Calculated properties

With HSE06 on r2SCAN geometries, we obtain for a Ga atom (bonded to 4 O; 3.44 Å from the defect) at interstitial H (charge -1; as a hydroxyl; nearest metals Zn at 2.5 Å, In at 2.6 Å, Zn at 2.6 Å, In at 3.0 Å and Zn at 3.0 Å) in low-density amorphous InGaZnO4 (4.75 g/cm³) (remark: such values missed their lab check; a learned potential made the glass; it may ionize in a larger cell; metals trap two of the electrons, and in HSE06 such forms are almost never as stable as charge +1) a C_Q(⁷¹Ga) of 22.2 MHz.